Computed values

Formula; Space group; Theory; Remark; Threshold energy for direct absorption of 1 per micrometer [eV]; Computed E_onset − Eg [eV]; Threshold energy for direct absorption of 10 per micrometer [eV]; Direct optical absorption coefficient α at λ = 589 nm [per μm]; Maximum theoretical PV efficiency for a 0.5-micrometer-thick absorber (direct absorption only) [%]
tetragonal Rb2BaSnO4; I-4, no. 82; r²SCAN shifted to the HSE06 gap; -; 4.37; 0.42; 4.91; 0.00; 0.0
CsBiIn2Cl6; R3; r²SCAN shifted to the HSE06 gap+SOC; -; 2.77; 0.02; 3.84; 0.00; 6.6
triclinic C14H12F2N2O3; P-1, no. 2; r²SCAN+rVV10 shifted to the HSE06 gap; -; 4.16; 0.02; 4.16; 0.00; 0.0
TiGeO4; Cmmm; r²SCAN shifted to the HSE06 gap; -; 3.60; 0.70; 4.72; 0.00; 1.2
triclinic C6H7N5O4S; P-1, no. 2; r²SCAN+rVV10 shifted to the HSE06 gap; -; 4.52; 0.08; 4.97; 0.00; 0.0
orthorhombic CaInBr3; Cmcm, no. 63; r²SCAN+rVV10 shifted to the HSE06 gap; -; 4.06; 0.31; 4.53; 0.00; 0.0
monoclinic BiGa2Al(BO3)4; C2, no. 5; r²SCAN shifted to the HSE06 gap; -; 5.57; 0.16; 5.72; 0.00; 0.0
monoclinic Nd2(XeF2)5(AsF6)6; C2/m, no. 12; r²SCAN+rVV10 shifted to the HSE06 gap; 4f levels left out; 5.42; 0.59; 7.01; 0.00; 0.0
tetragonal AgBeAsO4; I-4, no. 82; r²SCAN shifted to the HSE06 gap; -; 4.44; 0.86; 6.09; 0.00; 0.0
monoclinic KBe2P3O10; C2/c, no. 15; r²SCAN shifted to the HSE06 gap; -; 8.66; 1.02; 9.62; 0.00; 0.0
monoclinic C14H16Ag2F6N6O8S2; C2/m, no. 12; r²SCAN+rVV10 shifted to the HSE06 gap; -; 2.91; 0.03; 3.41; 0.00; 5.2
FrNa2AsS4; I-42m; r²SCAN+rVV10 shifted to the HSE06 gap; -; 3.75; 0.52; 4.28; 0.00; 0.7
KAl2(PO4)2(OH)·4H2O; Pba2; r²SCAN+rVV10 shifted to the HSE06 gap; -; 7.76; 0.84; 8.81; 0.00; 0.0
tetragonal CaCm2S4; I-42d, no. 122; r²SCAN shifted to the HSE06 gap; -; 3.11; 0.22; 3.46; 0.00; 3.8
triclinic CsP4H7; P1, no. 1; r²SCAN shifted to the HSE06 gap; -; 3.01; 0.21; 3.48; 0.00; 4.0
trigonal TlGeIO6; P312, no. 149; r²SCAN shifted to the HSE06 gap; -; 3.26; 0.26; 4.11; 0.00; 2.2